wurtzite boron nitride, (11-20) in-plane biaxial strain of +0.8% by PET-OMat-S (machine-learned potential) -> strain energy 2.295 meV/atom, mean in-plane stress (negative in compression) 7.549 GPa